Computed values

formula & space group & case & functional & volume per atom [Å^3/atom] \\
\hline
monoclinic IrRuNa$_4$O$_6$ & C2, No. 5 & at 6 GPa & vdW-DF-cx & 10.8 \\